Computed values

## MgAl2 (space group P-3m1)
PBE results
remark: doubtful
density of states N(E) averaged over approximately EF ± 0.4 eV: 0.371 states/eV per atom

## face-centered cubic Ru, neutral Ru_i, 27-atom cell, from the pure elements
PBEsol results
E_f: 7.92 eV

## MoSeTe (space group R3m), isolated sheet, 1 layer
PBE+D3(BJ) results
remark: doubtful
valence band maximum below the vacuum level: 4.75 eV

## ordered HfNCl0.5Br0.5 (space group R3m), isolated sheet, 3 layers
LDA results
remark: doubtful
CBM depth below vacuum: 4.20 eV

## Ta2S5 (space group Pmmn), (010) surface, 15.0 Å film
WC results
remark: doubtful: it includes the strain energy of another functional's geometry
surface energy σ: 0.63 J m-2

## (11-20) LaLuO3 surface (space group P3m1), 5.6 Å film
PBE results
valence band maximum below the vacuum level: 3.93 eV

## (110) TiNbGa2 surface (space group Pmmm), 11.4 Å film
PBE results
remark: doubtful: it includes the strain energy of another functional's geometry
surface energy σ: 1.46 J m-2

## NiPS3 (space group C2/m), neutral Ni-on-S antisite (site 2 of 2), 30-atom cell
rev-vdW-DF2 results
total spin moment ms of the cell: 0.000 μ_B
maximum site-projected spin moment: 1.023 μ_B